Ag3AuHg4S4 (P-1); PBEsol (remark: doubtful: it relaxed to a cell whose proportions differ from the given one's by over 8%); harmonic mean of the directional hole effective masses: 0.380 m_e; isotropic shear modulus μ (Hill approximation): 6.14 GPa; Young's modulus E in the Hill approximation: 17.29 GPa; highest Γ-point phonon frequency of the simulation cell: 338.0 cm^-1; enthalpy of mixing ΔH$_{mix}$ from the C2/m end members AuHgS and AgHgS: -0.325 meV atom⁻¹; ν (Hill average): 0.409
rhombohedral HfTiSnS₆ (R3, #146); MS1; harmonic mean of the directional hole effective masses: 0.791 m_e
monoclinic In$_4$Sb$_4$SeS$_3$ (No. 8); HSE06+D3; harmonic mean of the directional hole effective masses: 0.933 m_e; enthalpy of mixing ΔH$_{mix}$ from the Pm end members InSbSe and InSbS: -0.800 meV atom⁻¹
orthorhombic AlGa$_2$ScN$_4$ (No. 40); r2SCAN (remark: doubtful); harmonic mean of the directional hole effective masses: 2.978 m_e
hexagonal NiCl$_2$ (No. 186), two-dimensional crystal, 3-layer-thick film; TASK; harmonic mean of the directional hole effective masses: 0.921 m_e; max. atomic spin moment m$_s$: 1.594 μB
monoclinic SnBa$_2$GeO$_6$ (No. 4); MS2; harmonic mean of the directional hole effective masses: 3.749 m_e
Mg2CdZnO4 (Cmmm); PBEsol+U (remark: doubtful); harmonic mean of the directional hole effective masses: 0.664 m_e
orthorhombic GaBN$_2$ (No. 38); vdW-DF3-opt2; harmonic mean of the directional hole effective masses: 1.743 m_e; highest Γ-point phonon frequency of the simulation cell: 1364 cm^-1
monoclinic Cs$_6$P$_2$Se$_5$S (No. 8); r2SCAN (remark: doubtful); harmonic mean of the directional hole effective masses: 2.061 m_e
orthorhombic CdMg$_2$Se$_2$Te (No. 36); HLE16 (remark: doubtful); harmonic mean of the directional hole effective masses: 0.795 m_e
monoclinic Mo$_2$W$_3$S$_7$Se$_3$ (No. 8), two-dimensional crystal, 2-layer-thick film; optB88-vdW; harmonic mean of the directional hole effective masses: 1.125 m_e
tetragonal Bi$_2$O$_2$ClBr (No. 99), two-dimensional crystal, 1-layer-thick film; rev-vdW-DF2 (remark: doubtful); harmonic mean of the directional hole effective masses: 1.166 m_e
tetragonal In$_2$BeGeN$_4$ (No. 121); r2SCAN; harmonic mean of the directional hole effective masses: 0.319 m_e
AgTeI (C2/m); LDA; harmonic mean of the directional hole effective masses: 1.468 m_e
SnGe3RuP4 (P1); PBEsol; harmonic mean of the directional hole effective masses: 1.162 m_e; enthalpy of mixing ΔH$_{mix}$ from the P1 end members Ge$_4$RuP$_4$ and Sn$_4$RuP$_4$: 29.70 meV atom⁻¹
monoclinic Sn$_3$PbS$_4$ (No. 6); r2SCAN+rVV10; harmonic mean of the directional hole effective masses: 0.188 m_e
trigonal SnTi$_2$O$_6$ (No. 162); r2SCAN; harmonic mean of the directional hole effective masses: 1.366 m_e
tetragonal Cu$_2$K$_2$SiC$_3$ (No. 107); PBEsol; harmonic mean of the directional hole effective masses: 1.000 m_e; highest Γ-point phonon frequency of the simulation cell: 1945 cm^-1; enthalpy of mixing ΔH$_{mix}$ from the P4/mmm end members KCuC$_2$ and KCuSi$_2$: 143.7 meV atom⁻¹
monoclinic Ac₄SiGeI₄ (P2/m, no. 10); TASK (remark: doubtful); harmonic mean of the directional hole effective masses: 0.840 m_e
orthorhombic Cs₃K₂RbS₆ (Imm2, #44); r2SCAN (remark: doubtful); harmonic mean of the directional hole effective masses: 2.519 m_e
monoclinic AlCaGeO$_4$F (No. 15); TASK; harmonic mean of the directional hole effective masses: 2.164 m_e
Zr2Sn2S7Se (Pm), sheet, 2 layers; r2SCAN+rVV10 (remark: doubtful); harmonic mean of the directional hole effective masses: 0.447 m_e
trigonal GaAl$_2$B$_3$N$_6$ (No. 157); LDA; harmonic mean of the directional hole effective masses: 0.873 m_e
orthorhombic ZnHgS$_2$ (No. 26); PBEsol; harmonic mean of the directional hole effective masses: 0.213 m_e; isotropic shear modulus μ (Hill approximation): 23.32 GPa; Young's modulus E in the Hill approximation: 62.81 GPa; ν (Hill average): 0.346; longitudinal acoustic velocity (polycrystalline average): 3.996 km/s